DFT results

formula  case  method  remark  result
fluorinated bixbyite Y2O3(111) surface (3.1 bridging F/nm²)  surface Y atom (bonded to 5 O, and to S of the adsorbate; 1.4 Å below the adsorbate-free surface's top heavy atom; one of 3 alike) beside reacted EtSH (split into C2H5S (on Y) and H (on O)), surface coverage 0.52 nm⁻²  PBEsol ΔSCF on r²SCAN+rVV10 geometries  its lab check passed, but had no case like this; other products may be lower; less sure for a transition metal in a compound  yttrium 3d5/2 core-electron binding energy shift (ΔCEBE) from the same level in the substrate 0.32 eV
hydroxylated α-cristobalite SiO2(101) (single silanols, 4.9 OH/nm²)  Y atom (in C12H14O3Y; bonded to 9 C, and to 2 O of the surface) of the adsorbed product of the step O-Y(MeCp)2* + O3 → O-Y(MeCp)(MeCpO3)* (earlier: Y(MeCp)3 binds at O-H and loses MeCp as MeCpH), surface coverage 0.61 nm⁻²  PBEsol ΔSCF on r²SCAN+rVV10 geometries  not checked against measurements; the product may have lower forms; less sure for a transition metal in a compound  core-level Y 3d5/2 binding-energy shift (relative to Y bonded to 15 C in gaseous Y(MeCp)3) -0.08 eV